orthorhombic SrSiN2 (Pna2_1) / r²SCAN / Bader partial charge averaged over Sr sites 1.49 e / Bader partial charge averaged over Si sites 3.16 e / Bader partial charge averaged over N sites -2.33 e
tetragonal Ga4In3AgBa2 (P-4m2) / r²SCAN / Bader partial charge averaged over Ba sites 1.24 e / Bader partial charge averaged over Ag sites -0.46 e / Bader partial charge averaged over In sites -0.21 e / Bader partial charge averaged over Ga sites -0.35 e